When the O atom (of those within 4 Å) whose 1s level changes most at an O vacancy (charge 0) in amorphous In-Ga oxide (In:Ga = 3:1) is calculated with r²SCAN with a full core hole (remark: such values missed their lab check; a learned potential made the glass; some sites may ionize in a larger cell; some sites aren't minima in HSE06; some sites include a lasting rearrangement of the glass), the O K-edge absorption centroid (528–548 eV, 1 eV broadening, calibrated to the measured ZnO peak, maximum over 28 sites) is 539.17 eV, the 1σ scatter in the centre of gravity of the oxygen K-edge absorption among 28 sites is 0.35 eV, the mean O K-edge absorption centroid energy of the 10 O atoms bonded to 2 In and 1 Ga (window 528–548 eV, broadening 1 eV, energy scale calibrated to the measured peak of ZnO) is 538.35 eV, the mean O K-edge absorption centroid energy of the 3 O atoms bonded to 2 In and 2 Ga (window 528–548 eV, broadening 1 eV, energy scale calibrated to the measured peak of ZnO) is 538.55 eV and the mean O K-edge absorption centroid energy of the 3 O atoms bonded to 3 In and 1 Ga (window 528–548 eV, broadening 1 eV, energy scale calibrated to the measured peak of ZnO) is 538.15 eV.

We ran optB88-vdW//rev-vdW-DF2 on the decomposition of chemisorbed or physisorbed AlHF$_2$ to surface-bound AlF$_2$ and H on Al/Ru-terminated RuAl(110) (remark: this method puts whole depositions too far uphill) and found that its reaction energy with each species adsorbed separately is 0.17 eV.

When a defect pair of P on the Si site and vanadium on the Si site in 4H-silicon carbide (4H polytype, charge 0, spin 1, on the quasi-cubic site of Si and the quasi-cubic site of Si, about C1 symmetry, nucleus: Si with 4 C at 1.84 to 1.90 Å, 3.09 Å from the atom with the most spin) is calculated with r²SCAN on HSE06 geometries (remark: the isotropic part lacks core polarization), the isotropic hyperfine constant a(²⁹Si) is -21.8 MHz and the axial component b of the ²⁹Si hyperfine tensor (A∥ = a + 2b) is -0.88 MHz.

We ran DD-PBE0 on HSE06 geometries on Si on La's site next to Sr on La's site in hexagonal La2O3 [P-3m1] (charge +1, spin 1/2, about C1 symmetry, nucleus: Si with 4 O at 1.65 to 1.67 Å, part of the defect, 3.4 Å from the atom with the most spin) (remark: a lower, rearranged state exists) and found that its integrated spin magnetization in the atom's Voronoi volume is 0.000 electrons.

When a defect pair of Mg on the Ti site and Mg on the Ti site in rutile (titanium dioxide) (charge -1, spin 1/2, about C1 symmetry, nucleus: Mg with 6 O at 1.98 to 2.25 Å, part of the defect, 2.96 Å from the atom with the most spin) is calculated with HSE06 hybrid DFT (remark: this charge is never the stable one; the isotropic part lacks core polarization), the ²⁵Mg A-tensor eigenvalue closest to zero is -0.09 MHz, the ²⁵Mg A-tensor eigenvalue ranked second by absolute value is -0.17 MHz and the largest-magnitude principal value of the ²⁵Mg hyperfine tensor is -1.73 MHz.

When a regular Al-Sn bond near the interface of amorphous Al2O3 on SnO(001) (0.7 Å into the SnO from interface 1, total charge +1, reaction: Al-H-Sn → Al-Sn + H on a nearby anion) is calculated with r²SCAN+rVV10 + transition-state theory with a kT/h prefactor (remark: one path at one site in one model; not checked against measurements), the common logarithm of the forward rate coefficient in s⁻¹, with zero-point correction, at 125 °C is 8.0, the common logarithm of the forward rate coefficient in s⁻¹, with zero-point correction, at 400 °C is 10.2, the log10 of the reverse-reaction rate per second with zero-point vibrational energy correction, 125 °C is -4.9 and the log10 of the reverse-reaction rate per second with zero-point vibrational energy correction, 400 °C is 2.6.

We ran RPBE//rev-vdW-DF2 on the surface step NH$_3$* + F* → NH$_2$* + HF* on the Si/Ti-terminated (0001) face of Ti$_5$Si$_3$ (remark: not checked against measurements; the program warned about an electronic state) and found that its reaction energy with each species adsorbed separately is 1.73 eV.

We ran RPBE//r²SCAN+rVV10 on the etch step NF3(g) → F (on 1 Ru) + NF2 (on 1 Ru) (NF3 breaking its N-F bond) on RuO$_2$ (110) surface, no adsorbates (1.18 nm^2 surface supercell) (remark: not checked against measurements; its electronic state is in doubt; r2SCAN+rVV10's magnetism here may be an artefact) and found that its adsorption energy before reaction (negative if bound) is 0.11 eV and its reaction energy from the separated reactants to the product is -1.60 eV.

We ran HSE06//r²SCAN+rVV10 on the removal of one surface atom as SiCl4(g) on H-terminated Si(111) (one H per top Si atom) with 3.5 HCl per nm² adsorbed (1.15 nm^2 surface supercell) (remark: not checked against measurements; a rebuilt layer, which a real surface needn't reach; an upper bound; its electronic state is in doubt) and found that its E$_{rem}$, lowest value among the sites found, any ligands sourced from the surface is 4.37 eV.

We ran DFT (PBEsol) on an individual tungsten atom adsorbed on the (111) surface of silver under an equibiaxial compressive strain of 3% (remark: not checked against measurements) and found that its activation energy for adatom hopping along the easiest direction is 0.023 eV.

When an O atom (bonded to 3 In; 3.47 Å from the defect) at interstitial H (charge -1; as H on metal; nearest metals In at 1.7 Å, In at 2.2 Å, In at 2.6 Å, In at 2.8 Å and In at 2.9 Å) in amorphous In2O3 is calculated with HSE06 on r²SCAN geometries (remark: such values missed their lab check; a learned potential made the glass; usually not the lowest form at this charge), the oxygen-17 quadrupolar coupling C_Q is 5.26 MHz.

We ran r²SCAN+rVV10 on single Cd atom on freestanding 1T-PtS$_2$ monolayer with two S vacancies at nearest sites on opposite faces (where the atom settles on the sheet) (remark: this method missed its lab check) and found that its perpendicular distance from the mid-plane of the sheet is 1.76 Å.